DFT results

Compound & Symmetry & System & Theory & Volume [Å³/atom] \\
\hline
Nb2TiN3 & Immm, #71 & +1.5% (100) biaxial strain & DFT (r2SCAN) & 10.5 \\